{"compound": "Na2Er2O(BO3)2", "space_group": "P21/c", "method": "r²SCAN", "remark": "4f levels left out", "calculated minimum vertical gap between the valence and conduction bands [eV]": 5.12}